DFT results

Calculations on Sc$_{5}$Se$_{8}$ (C2/m, monoclinic) with r2SCAN+rVV10 yield a second-order elastic constant C$_{11}$ of 68.0 GPa, a second-order elastic constant C$_{12}$ of 36.3 GPa, a second-order elastic constant C$_{13}$ of 35.0 GPa, a second-order elastic constant C$_{22}$ of 82.2 GPa, a second-order elastic constant C$_{23}$ of 33.3 GPa and a second-order elastic constant C$_{33}$ of 86.8 GPa.
Calculations on K2AgRhBr6 (P-3m1) with r2SCAN+rVV10 yield an electron DOS effective mass of 2.6 m₀, a N$_{c}$ at 300 K of 1.1e+20 per cm³, a gap to the next-higher conduction band of 0.49 eV, an effective mass of holes of 2.8 m₀, a density-of-states mass m$_{d}$* for holes of 5.2 m₀ and an effective density of states in the valence band at 300 K of 3e+20 per cm³.
With r²SCAN, we obtain for Y$_{2}$ScGe$_{2}$ (P4/mbm, tetragonal) a Ge–Ge nearest-neighbor distance of 2.65 angstrom, a NN Sc–Ge separation of 2.89 angstrom and a NN Y–Ge separation of 2.96 angstrom.
Calculations on BaFe3As3 (P21/m) with r²SCAN yield a Fermi-level DOS projected onto Ba 5d orbitals (per eV per Ba atom) of 0.17, a Fermi-level DOS projected onto Fe 3d orbitals (per eV per Fe atom) of 0.25, a Fermi-level DOS projected onto As 4s orbitals (per eV per As atom) of 0.007 and a Fermi-level DOS projected onto As 4p orbitals (per eV per As atom) of 0.24.